DFT results

Calculations on an adsorbed Hf monomer at a type-B step (triangular microfacet) on Ru(0001) with transition-state theory on RPBE with PBEsol's prefactor (remark: the same calculation in r2SCAN+rVV10 missed its lab check on barriers) yield an interlayer mass-transport rate per path, hopping mechanism, downward, at 25 °C of 9.7e-05 s⁻¹, an interlayer mass-transport rate per path, hopping mechanism, downward, at 100 °C of 0.18 s⁻¹, an interlayer mass-transport rate per path, hopping mechanism, downward, at 250 °C of 970 s⁻¹ and an interlayer mass-transport rate per path, hopping mechanism, downward, at 400 °C of 110000 s⁻¹. Calculations on a single Mo adatom at a B step (with a triangular microfacet) of Re(0001) with transition-state theory on PBEsol with r2SCAN+rVV10's prefactor (remark: the same calculation in r2SCAN+rVV10 missed its lab check on barriers) yield an interlayer mass-transport rate per path, hopping mechanism, downward, at 25 °C of 3.8e-12 s⁻¹, an interlayer mass-transport rate per path, hopping mechanism, downward, at 100 °C of 2.6e-07 s⁻¹, an interlayer mass-transport rate per path, hopping mechanism, downward, at 250 °C of 0.082 s⁻¹ and an interlayer mass-transport rate per path, hopping mechanism, downward, at 400 °C of 93 s⁻¹. With transition-state theory on r2SCAN+rVV10, we obtain for an adsorbed Cr monomer at a type-B step (triangular microfacet) on Ag(111) (remark: this method missed its lab check on barriers) an interlayer mass-transport rate per path, hopping mechanism, downward, at 25 °C of 170000 s⁻¹, an interlayer mass-transport rate per path, hopping mechanism, downward, at 100 °C of 4.4e+06 s⁻¹, an interlayer mass-transport rate per path, hopping mechanism, downward, at 250 °C of 1.8e+08 s⁻¹ and an interlayer mass-transport rate per path, hopping mechanism, downward, at 400 °C of 1.4e+09 s⁻¹. Calculations on a single Sn adatom at a close-packed step of W(110) with transition-state theory on PBEsol with r2SCAN+rVV10's prefactor (remark: the same calculation in r2SCAN+rVV10 missed its lab check on barriers) yield an interlayer mass-transport rate per path, hopping mechanism, downward, at 25 °C of 0.26 s⁻¹, an interlayer mass-transport rate per path, hopping mechanism, downward, at 100 °C of 100 s⁻¹, an interlayer mass-transport rate per path, hopping mechanism, downward, at 250 °C of 91000 s⁻¹ and an interlayer mass-transport rate per path, hopping mechanism, downward, at 400 °C of 3.9e+06 s⁻¹. With transition-state theory on RPBE with r2SCAN+rVV10's prefactor, we obtain for an adsorbed Ti monomer at a type-B step (triangular microfacet) on Cu(111) (remark: the same calculation in r2SCAN+rVV10 missed its lab check on barriers) an interlayer mass-transport rate per path, hopping mechanism, downward, at 25 °C of 0.62 s⁻¹, an interlayer mass-transport rate per path, hopping mechanism, downward, at 100 °C of 190 s⁻¹, an interlayer mass-transport rate per path, hopping mechanism, downward, at 250 °C of 130000 s⁻¹ and an interlayer mass-transport rate per path, hopping mechanism, downward, at 400 °C of 5e+06 s⁻¹. With transition-state theory on r2SCAN+rVV10, we obtain for a single Al adatom at a close-packed step of Pt(100) (remark: this method missed its lab check on barriers; the program warned about an electronic state) an interlayer mass-transport rate per path, hopping mechanism, downward, at 25 °C of 7.7e-10 s⁻¹, an interlayer mass-transport rate per path, hopping mechanism, downward, at 100 °C of 2e-05 s⁻¹, an interlayer mass-transport rate per path, hopping mechanism, downward, at 250 °C of 2.3 s⁻¹ and an interlayer mass-transport rate per path, hopping mechanism, downward, at 400 °C of 1400 s⁻¹. With transition-state theory on r2SCAN+rVV10, we obtain for a single Ag adatom at a B step (with a triangular microfacet) of Mg(0001) (remark: this method missed its lab check on barriers; the adatom is metastable, as it's lower once it enters or rearranges the surface) an interlayer mass-transport rate per path, hopping mechanism, downward, at 25 °C of 1.2e+07 s⁻¹, an interlayer mass-transport rate per path, hopping mechanism, downward, at 100 °C of 1.3e+08 s⁻¹, an interlayer mass-transport rate per path, hopping mechanism, downward, at 250 °C of 1.9e+09 s⁻¹ and an interlayer mass-transport rate per path, hopping mechanism, downward, at 400 °C of 8.6e+09 s⁻¹. Calculations on a single Bi adatom at an A step (with a square microfacet) of Os(0001) with transition-state theory on RPBE with r2SCAN+rVV10's prefactor (remark: the same calculation in r2SCAN+rVV10 missed its lab check on barriers; only a scale, as the barrier is under 3 kT) yield an interlayer mass-transport rate per path, hopping mechanism, downward, at 250 °C of 1.1e+11 s⁻¹ and an interlayer mass-transport rate per path, hopping mechanism, downward, at 400 °C of 1.8e+11 s⁻¹. Calculations on a single Mg adatom at an A step (with a square microfacet) of Ir(111) with transition-state theory on RPBE with r2SCAN+rVV10's prefactor (remark: the same calculation in r2SCAN+rVV10 missed its lab check on barriers; only a scale, as the barrier is under 3 kT) yield an interlayer mass-transport rate per path, hopping mechanism, downward, at 400 °C of 2e+11 s⁻¹. With transition-state theory on PBEsol, we obtain for Ta adatom at a close-packed Rh(100) step (remark: the same calculation in r2SCAN+rVV10 missed its lab check on barriers) an interlayer mass-transport rate per path, hopping mechanism, downward, at 25 °C of 9.4e-24 s⁻¹, an interlayer mass-transport rate per path, hopping mechanism, downward, at 100 °C of 1.2e-16 s⁻¹, an interlayer mass-transport rate per path, hopping mechanism, downward, at 250 °C of 1.5e-08 s⁻¹ and an interlayer mass-transport rate per path, hopping mechanism, downward, at 400 °C of 0.00044 s⁻¹. With transition-state theory on r2SCAN+rVV10 with PBEsol's prefactor, we obtain for an adsorbed Co monomer at a type-B step (triangular microfacet) on Ti(0001) (remark: this method missed its lab check on barriers) an interlayer mass-transport rate per path, hopping mechanism, downward, at 25 °C of 6.3e-09 s⁻¹, an interlayer mass-transport rate per path, hopping mechanism, downward, at 100 °C of 8.7e-05 s⁻¹, an interlayer mass-transport rate per path, hopping mechanism, downward, at 250 °C of 4.5 s⁻¹ and an interlayer mass-transport rate per path, hopping mechanism, downward, at 400 °C of 1900 s⁻¹. With transition-state theory on PBEsol with r2SCAN+rVV10's prefactor, we obtain for an adsorbed In monomer at a type-B step (triangular microfacet) on Au(111) (remark: the same calculation in r2SCAN+rVV10 missed its lab check on barriers) an interlayer mass-transport rate per path, hopping mechanism, downward, at 25 °C of 4.5e+08 s⁻¹, an interlayer mass-transport rate per path, hopping mechanism, downward, at 100 °C of 2e+09 s⁻¹, an interlayer mass-transport rate per path, hopping mechanism, downward, at 250 °C of 1.1e+10 s⁻¹ and an interlayer mass-transport rate per path, hopping mechanism, downward, at 400 °C of 3e+10 s⁻¹.